Simulation summary

rev-vdW-DF2 predicts that a (110) thin film of lead(II) selenide (thickness t ≈ 13 Å) has an electron affinity of 4.07 eV.
r2SCAN+D3(BJ) gives a 2D form of ordered Sb2S1.5Se1.5 [Pmn21] (2 layers thick) an electron affinity of 4.23 eV.